DFT results

Within GGA-PBEsol, w-GaN with Mg at 12.5% of the metal sites and charge-balancing vacancies at 4.17% of the N sites (fully relaxed, single Ga42Mg6N46 SQS, single domain) (remark: not checked against measurements; the gap is narrow, which makes responses unsure) is found to have an elastic constant C11 of 283 GPa, an elastic constant C12 of 113 GPa, an elastic constant C13 of 88 GPa, an elastic constant C33 of 303 GPa and an elastic constant C44 of 74 GPa.
the reaction Al(N(CH3)2)3Cl* → Al(N(CH3)2)2Cl* + N(CH3)2* on Al/Ir-terminated IrAl(110) was studied in optB88-vdW//rev-vdW-DF2 (remark: this method puts whole depositions too far uphill), where its ΔE_rxn (species adsorbed separately) equals -0.51 eV.
A Zn interstitial in germanium-I was studied in HSE (remark: a lower state may be missing; this method missed its lab check), where its minimum stable charge q_min equals 0.00 e.
The reaction Zr* + 4 F* + SiBr4(g) → Zr vacancy + ZrF3Br(g) + SiFBr3(g) at a top Zr atom (originally bonded to already come out onto the surface, 6.4 Å from its site, and has 6 F) on fluorinated (-111)-oriented slab of monoclinic ZrO2 with 18.0 × 10¹⁴ fluorine atoms per cm² (rebuilt surface geometry, in-plane cell area 1.33 nm²) was studied in HSE06-D3(BJ)//r2SCAN+rVV10 (remark: r2SCAN+rVV10 missed its lab check on which materials etch; the surface has many rebuilt forms, and lower ones may exist; the surface is metastable, as it has a lower form), where its energy change of the overall reaction per etched atom equals 2.18 eV.
gaseous Ni(iPr-amd)⁻ (rearranged, anion of: (N,N'-diisopropylacetamidinato)nickel) was studied in ωB97M-V//ωB97X-D3(BJ) (remark: spin-contaminated; lacks the spin-orbit correction), where its ground-state spin multiplicity (2S + 1) equals 1.
Within PBE0-D3(BJ), the gas-phase reaction Al(N(CH3)2)3 → AlH(N(CH3)2)2 + CH3NCH2 (remark: not checked against measurements) is found to have a heat of reaction, ΔH, at 298 K of 175.6 kJ mol⁻¹ and a ΔrS at 298 K, 1 bar of 185 J/(mol K).
Rh(acac)(CO)2 adsorbed on Si-terminated MnP-type RhSi(011) (axes b < a < c) (acac: acetylacetonate) was studied in detailed balance with unit sticking on optB88-vdW//rev-vdW-DF2 (remark: the same calculation in rev-vdW-DF2 missed its lab check on binding energies), where its log10 of the rate constant for desorption in s⁻¹ at 200 °C equals -12.4, its log10 of the rate constant for desorption in s⁻¹ at 300 °C equals -7.0 and its log10 of the rate constant for desorption in s⁻¹ at 400 °C equals -3.3.
Within rev-vdW-DF2//r2SCAN+rVV10, the reaction Sn* + F* + Hhfac(g) → Sn(hfac)* + HF(g) at a top Sn atom (originally bonded to 6 F) on SnF4(001) (1.65 nm² surface cell) (remark: not checked against measurements) is found to have a reaction energy of ligand uptake of 0.14 eV.
0.781 at.% Al-substituted Ge (Fd-3m, impurity density 3.4×10²⁰ cm⁻³) (periodic dopants in the neutral charge state, undoped r2SCAN lattice vectors, spin-orbit effects omitted, bottom of the conduction band taken at L) was studied in TASK on r2SCAN geometries (remark: not checked against measurements), where its valence band maximum relative to the Fermi level in the undoped crystal with the same hole density and a uniform neutralising background equals 0.235 eV.
sodium thallide (space group #227) (r2SCAN-relaxed structure) was studied in r2SCAN + SOC (remark: the lattice has imaginary phonons at 295 K in one or more functionals), where its average carrier speed at the Fermi level equals 4.36 ×10⁵ m/s.
Within r²SCAN, interstitial F in amorphous In-Ga-Zn oxide (In:Ga:Zn = 4:1:1) (charge -1, as a fluoride ion, with F bonded to In at 2.11 Å, In at 2.15 Å, In at 2.64 Å) (remark: a learned potential made the glass) is found to have a highest harmonic frequency from a partial Hessian of the defect atoms only of 462 1/cm and a Bader charge q_Bader of that F of -0.80 e.
An Al atom (bonded to 3 Cl, and to O of the surface) of intact adsorbed AlCl3 on α-cristobalite SiO2(101) with 4.9 Si-CH3 per nm² (coverage 0.61 per nm²) was studied in r2SCAN ΔSCF on r2SCAN+rVV10 geometries (remark: not checked against measurements), where its Al 2p3/2 chemical shift referenced to the aluminum atom bonded to 3 Cl in the free AlCl3 molecule equals -2.41 eV, its initial-state Al 2p3/2 chemical shift referenced to Al bonded to 3 Cl atoms in the free AlCl3 molecule equals -1.50 eV and its final-state relaxation contribution to the Al 2p3/2 chemical shift from aluminum bonded to 3 chlorine atoms in the free AlCl3 molecule equals -0.91 eV.
Interstitial Ta in beta-Si3N4 (space group P63/m) (charge +2, spin 3/2, about S6 symmetry, nucleus: Ta with 6 N at 2.37 Å, part of the defect and with the most spin) was studied in DD-PBE0 on HSE06 geometries (remark: transition-metal guests' couplings missed their lab check; the orbital term is left out, and may be large; the isotropic part lacks core polarization), where its ¹⁸¹Ta anisotropic hyperfine parameter b (A∥ = a + 2b) equals -0.16 MHz.
polar orthorhombic Hf0.5Zr0.5O2 (space group Pca2_1) with 6.25% of the cations replaced by Sc and 6.25% by Ta (stress-free, single Hf14Zr14Sc2Ta2O64 special quasirandom structure, collective polarization reversal through the Pbcm intermediate with oxygen crossing the cation planes) was studied in r2SCAN+rVV10, where its anion switching displacement relative to the cations (mean) equals 0.692 Å and its mean effective charge of an anion over its switching displacement equals -2.03 e.
Within PBEsol ΔSCF on HSE06 geometries, an N atom (bonded to 3 Si at 1.70 to 1.84 Å; 1.7 Å from the defect's centre; 1.3 Å into the amorphous Si3N4 from the interface) at a Si dangling bond (backed by three N) (charge +1; 2.5 Å into the amorphous Si3N4 from the interface) in a stack of SiO2-covered Si3N4 (model 2) (remark: atoms' shifts narrowly missed their lab check; one small model of the interface) is found to have a N 1s binding energy shift with respect to the same atom without the defect of 1.25 eV, a N 1s ΔBE, initial-state part (with defect minus without, same atom) of 1.41 eV and a N 1s ΔBE, final-state part (with defect minus without, same atom) of -0.16 eV.
Within optB88-vdW//rev-vdW-DF2, the reaction Ru(dmpd)2(g) + 28 N2O(g) → Ru(s) + 14 CO2(g) + 11 H2(g) + 28 N2(g) (dmpd: 2,4-dimethylpentadienyl) (remark: this method missed its lab check, putting depositions too far uphill) is found to have an electronic energy change of the reaction, ΔE of -64.67 eV, a thermodynamic driving force as ΔG of reaction at 200 °C, each gas at 1 bar of -83.84 eV, a thermodynamic driving force as ΔG of reaction at 300 °C, each gas at 1 bar of -87.16 eV and a thermodynamic driving force as ΔG of reaction at 400 °C, each gas at 1 bar of -90.56 eV.
gaseous SiCl2(CO)⁺ (doublet, cation of: carbonyldichlorosilicon) was studied in ωB97X-D3(BJ), where its zero-point energy EZP equals 0.313 eV, its harmonic wavenumber of the lowest-frequency vibration equals 85 1/cm and its max. harmonic vib. freq. equals 2350 1/cm.
gaseous SnH3(SH)⁺ (doublet, cation of: trihydrido(sulfanyl)tin) was studied in ωB97X-D3(BJ), where its zero-point energy EZP equals 0.791 eV, its harmonic wavenumber of the lowest-frequency vibration equals 116 1/cm and its max. harmonic vib. freq. equals 2694 1/cm.
Within HISS, interstitial H near the interface of ZrO2/SiO2 on Si(001) (1.7 Å into the amorphous SiO2 from interface 1, the upper (001) face of Si against SiO2, bonded to 1 O at charge +1, bonded to 1 Si at charge -1, Fermi level at the VBM of Si, against H2 molecules) (remark: one site in one model; probably a metastable form; not checked against measurements) is found to have an E_f (q = +1) of 0.53 eV and an E_f (q = 0) of 2.40 eV.
h-BN-like bulk GaN (layers kept flat) with 2.08% cation-site Mg and 2.08% anion-site O substitution (cell and ions relaxed to zero stress, single Ga47MgN47O SQS cell) was studied in r²SCAN (remark: not checked against measurements), where its cell length a equals 3.305 Å and its lattice constant c equals 4.741 Å.
Within r²SCAN, an O atom (bonded to 2 In, 1 Ga and 1 Zn; 2.75 Å from the defect) at an O vacancy holding two H (charge +2; as one H on metal and a hydroxyl; the missing O was bonded to 3 In; nearest metals In at 2.0 Å, In at 2.1 Å, In at 2.3 Å, Zn at 3.1 Å and In at 3.2 Å) in amorphous form of InGaZnO4 (remark: such values missed their lab check; a learned potential made the glass) is found to have a NQCC C_Q for ¹⁷O of -2.12 MHz and a quadrupole asymmetry parameter η of 0.47.
Within GGA-PBEsol, Mo self-diffusion along the coincidence interface of Mo(110) with bcc Ta(110) (9:8 coincidence cell, rotation angle 19.5°, Ta strained by 1.1% and 1.1%) (remark: the same calculation in r2SCAN missed its lab check; an idealized interface; metastable, as the host can rebuild around the defect; the defect probably lies lower away from the interface; an atom of the conductor has entered the other material) is found to have an activation energy difference relative to bulk diffusion, along the easiest direction of 0.38 eV.
Cleavage on the (110) plane of molybdenum disilicide (space group #139) (C11b structure, cleaved between layers 2.26 Å apart, both surfaces terminated by Mo and Si) was studied in r²SCAN, where its decohesion energy without relaxation at a separation of 1.05 Å beyond the equilibrium interplanar spacing equals 3.015 J m-2, its decohesion energy without relaxation at a separation of 1.4 Å beyond the equilibrium interplanar spacing equals 3.730 J m-2, its decohesion energy without relaxation at a separation of 1.9 Å beyond the equilibrium interplanar spacing equals 4.256 J m-2, its decohesion energy without relaxation at a separation of 2.6 Å beyond the equilibrium interplanar spacing equals 4.547 J m-2, its decohesion energy without relaxation at a separation of 3.6 Å beyond the equilibrium interplanar spacing equals 4.689 J m-2 and its unrelaxed W_sep at large separation equals 4.742 J m-2.
A Ge interstitial in diamond cubic silicon (total magnetic moment 0 μB for q = 0 and 1 μB for q = -1) was studied in DD-r2SCAN (remark: such values missed their lab check), where its vertical optical ionization energy, electron to the conduction band, initial charge state -1 equals 0.14 eV, its vertical emission energy for radiative hole capture at charge state -1 equals 1.01 eV and its vertical absorption energy for exciting a valence band electron to the defect at charge 0 equals 1.13 eV.